DFT results

Zn-Si co-doped wurtzite AlN with 25% Zn and 25% Si on the cation sites, zero stress, one Al$_{24}$Zn$_{12}$Si$_{12}$N$_{48}$ special quasirandom structure (SQS) | r²SCAN+rVV10 (remark: the same calculation in HSE06 missed its lab check) | calculated band gap (counting any defect levels) 2.7 eV
Sb-doped Nb(110) (one substitutional dopant, site 2.2 Å below the surface) | RPBE on rescaled rev-vdW-DF2 geometries (remark: the same calculation in rev-vdW-DF2 missed its lab check on pure metals) | formation energy of substitutional Sb at the Nb site relative to SbH$_3$(g) − 3/2 H$_2$(g) and Nb(s) -1.25 eV | E$_{segr}$ from a like site at 4.6 Å depth to this site (negative if exothermic) 0.51 eV
dissociation of adsorbed CH$_3$ into adsorbed CH$_2$ and H on Ni/Si-terminated NiSi(010) (b < a < c setting) | rev-vdW-DF2 (remark: this method missed its lab check) | activation energy (E$_a$) relative to the adsorbed reactant state 1.44 eV
low-cristobalite SiO$_2$ (101) facet terminated by single silanols at 4.9/nm², N atom (in C6H19N3Sb; bonded to 2 C and Sb; accepting an H bond from O) of reacted Sb(NMe2)3 (turned into C6H19N3Sb (with H from the slab, on O)), coverage = 0.61/nm2 | HSE06 ΔSCF on r²SCAN+rVV10 geometries (remark: its lab check passed, but had no case like this; other products may be lower; less sure, as electrons probably drifted into a level that the hole pulls down) | nitrogen 1s ionisation energy referred to the adsorbate-free surface's vacuum level after calibration against a single measured line 404.13 eV
an adlayer of atomic Al on Ru(10-15), 1.35 nm² cell | rev-vdW-DF2 | work function Φ at 0.7 nm⁻² 4.82 eV | average net Bader charge on each adsorbate at 0.7 nm^-2 1.12 e | work function Φ at 3.0 nm⁻² 4.77 eV | average net Bader charge on each adsorbate at 3.0 nm^-2 1.06 e | work function Φ at 5.9 nm⁻² 4.54 eV | average net Bader charge on each adsorbate at 5.9 nm^-2 1.05 e
InGaZnO$_4$ in a low-density amorphous state at 5.24 g/cm³, O atom (bonded to 2 In and 1 Zn; 1.97 Å from the defect) at interstitial H (charge -1; as a hydroxyl; nearest metals Zn at 2.3 Å, Zn at 2.6 Å, In at 2.9 Å, In at 3.0 Å and In at 3.3 Å) | r2SCAN (remark: not checked against measurements; a learned potential made the glass; metals trap two of the electrons, and in HSE06 such forms are almost never as stable as charge +1; without the cell's charged background, about 0.2 eV higher per unit of positive charge; with the core hole its sign may differ) | initial-state O 1s binding energy relative to the average for oxygen in the defect-free film -0.42 eV | O 1s binding energy shift in the initial-state approximation, relative to the same atom without the defect 0.34 eV
an S vacancy near the interface of amorphous Al2O3 on monolayer MoS2, 1.5 Å into the monolayer MoS2 from interface 2, at a site bonded to 3 Mo | HISS (remark: one site in one model; shallow levels aren't counted; a nearby site is lower; a lower state of another sort isn't counted; a broken-symmetry spin state) | ground-state charge for an electron chemical potential at the VBM of monolayer MoS$_2$ 1 e | q$_{stable}$ (E$_F$ = E$_{CBM}$ of monolayer MoS$_2$) -2 e
CaTiO$_3$ perovskite (1 Ga replacing Ti, 1 H interstitial, 8-f.u. cell), lowest-energy config. found, stress = 0, SG P1, pseudocubic a ≤ b ≤ c | LDA (remark: the same calculation in PBEsol on the r2SCAN+rVV10 structure missed its lab check) | ε$_∞$,aa 5.85 | ε$_∞$ along b 5.90 | cc component of the high-frequency dielectric tensor ε$_∞$ 5.81
indium gallium oxide (amorphous, 1 In per 1 Ga), O atom (bonded to 1 In and 2 Ga at 1.81 to 2.16 Å), defect-free quenched configuration #3 | r2SCAN (remark: such values missed their lab check; a learned potential made the glass) | C_Q (e²qQ/h) of ¹⁷O 4.20 MHz | quadrupolar asymmetry parameter η$_Q$ 0.88
HfO$_2$ (amorphous, 6.7 surface OH per nm²), Cl atom (bonded to Mo; accepting an H bond from O) of intact adsorbed MoOCl4, coverage = 0.84/nm2 | HSE06 ΔSCF on r²SCAN+rVV10 geometries (remark: not checked against measurements; one small patch, and a learned potential made the glass; at best metastable, as a reacted form is lower; a bond of the surface opens) | Cl 2p3/2 XPS chemical shift referenced to the Cl atom bonded to Mo in the free MoOCl$_4$ molecule -3.11 eV
wurtzite Al$_{0.83}$Sc$_{0.17}$N containing 16.7 at.% lanthanum relative to total cations, no applied stress, one SQS realization with cell contents Al$_{32}$Sc$_8$La$_8$N$_{48}$, uniformly poled (one domain) | LDA (remark: the same calculation in r2SCAN+rVV10 missed its lab check) | piezoelectric coefficient d$_{33}$ 19.7 pm/V | piezoelectric coefficient d$_{31}$ -7.9 pm/V | piezoelectric coefficient d$_{15}$ -10.3 pm/V | piezoelectric strain coefficient d33,f of a laterally clamped film, along c 11.13 pm/V
lone silver adatom on suspended monolayer 1H-MoSe$_2$ with one Mo and three of its coordinating Se atoms missing, cut from the upper surface | RPBE on r²SCAN+rVV10 geometries (remark: not checked against measurements; leaving the opening costs more) | energy barrier for penetration through the sheet from above, measured from the landing site 0.25 eV | out-of-plane diffusion barrier across the sheet from the bottom side, from the landing site 0.14 eV | through-plane migration barrier across the sheet from the deepest site 0.28 eV
amorphous-phase Ga$_2$O$_3$, O atom (bonded to 3 Ga at 1.82 to 1.92 Å), defect-free quenched configuration #1 | HSE06 on r²SCAN geometries (remark: such values missed their lab check; a learned potential made the glass) | C_Q (e²qQ/h) of ¹⁷O 5.55 MHz
H atom transfer from adsorbed SiHN(CH$_3$)$_2$ to the Si-terminated NbSi$_2$(10-12) surface, leaving SiN(CH$_3$)$_2$* | rev-vdW-DF2 | r(Si···H) of the scissile bond in the transition structure 1.95 Å | magnitude of the TS imaginary frequency with the slab atoms held fixed 290 cm^-1 | net Bader charge of the adsorbate at the transition state -0.27 e
SnH$_2$ + Cl⁻ channel of DEA to gaseous SnH$_2$Cl | r²SCAN-D4//ωB97X-D3(BJ) (remark: not checked against measurements) | E$_{th}$ (thermochemical, 0 K) -0.53 eV
clean TiN(100), ordered monolayer of the phosphonic acid C18H39O3P (R-PO(OH)2 → RPO3* + H2, R = octadecyl), packing density 4.48 molecules/nm², 2 per supercell | rev-vdW-DF2 (remark: not checked against measurements; includes a rearrangement of the surface) | monolayer formation energy per molecule from the uncoated substrate and the vapor (negative values favorable) -3.98 eV | area-normalised energy of reaction between the uncoated substrate and the vapour (negative when exothermic) -17.8 eV/nm²
substitutional Mg on the Cu sublattice at the (211) twin boundary in θ-CuAl$_2$, on the most open Cu site of the GB, 1 solute/0.74 nm² | r2SCAN (remark: not checked against measurements; the solute has traded sites with a host atom; the solute relaxes over 1 Å off that site) | solute segregation energy, referenced to a substitutional site in bulk CuAl$_2$ (negative values favour segregation) -0.88 eV
HfO$_2$ (Pca2₁) doped with Ti at 6.25% of the cation sublattice, film orientation (111), +1% biaxial strain, single quasi-random Hf$_{30}$Ti$_2$O$_{64}$ supercell, lowest unconstrained path located for switching 32 formula units | HSE06 on r²SCAN+rVV10 geometries | calculated band gap (at the transition state) 5.1 eV
bare bixbyite-type Sc$_2$O$_3$(111), reaction Sc(HCOO)2* + HCOOH(g) → Sc(HCOO)3* + H* (on O) at a top Sc atom (originally bonded to 5 O), surface area of 1.67 nm² per cell | ωB97M-V//r²SCAN+rVV10 (remark: not checked against measurements; a state may be metastable; the last uptake includes an O atom's return to its site) | ΔE of ligand uptake -1.70 eV
c-Si, In$_{\mathrm{Si}}$-Va$_{\mathrm{Si}}$ pair, charge -2, spin 1/2, about C2h symmetry, nucleus: Si with 4 Si at 2.35 to 2.36 Å, 3.92 Å from the atom with the most spin, mean of 4 alike | DD-PBE0 on HSE06 geometries | atomic spin population (Voronoi partitioning) 0.014 electrons
amorphous oxide with a metal composition of In:Ga:Zn = 1:1:4, O atom (bonded to 2 In and 2 Zn; 3.34 Å from the defect) at an O vacancy (charge 0; the missing O was bonded to 2 In and 2 Zn; nearest metals In at 1.8 Å, In at 2.2 Å, Zn at 2.4 Å, Zn at 3.0 Å and Zn at 3.4 Å) | LAK on r²SCAN geometries (remark: such values missed their lab check; a learned potential made the glass; it may ionize in a larger cell) | C_Q (e²qQ/h) of ¹⁷O -2.01 MHz
Zn-Hf co-doped wurtzite Al$_{0.67}$Sc$_{0.33}$N with 8.33% Zn and 8.33% Hf on the cation sites, no applied stress, one SQS realization with cell contents Al$_{24}$Sc$_{16}$Hf$_4$Zn$_4$N$_{48}$, uniformly poled (one domain) | LDA (remark: not checked against measurements) | piezoelectric coefficient e$_{31}$ -0.93 C/m2 | piezoelectric coefficient e$_{15}$ -0.19 C/m2 | e$_{31}$,f -6.28 C/m2
elementary step SiF$_2$CH$_3$* + * → SiFCH$_3$* + F* on Mo(110) | rev-vdW-DF2 | r(Si···F) of the scissile bond in the transition structure 2.35 Å | magnitude of the TS imaginary frequency with the slab atoms held fixed 117 cm^-1 | net Bader charge of the adsorbate at the transition state -0.80 e | ZPE correction to the forward barrier -0.04 eV
4H-SiC (space group P6$_3$mc), As$_{\mathrm{Si}}$, lattice site of multiplicity 2 and Wyckoff letter a, bonded to 4 C, bond lengths averaging 1.88 Å | DD-RSH-CAM (remark: this method missed its lab check) | upper limit of the stable charge-state range 1 e | lowest thermodynamically stable charge state 0.00 e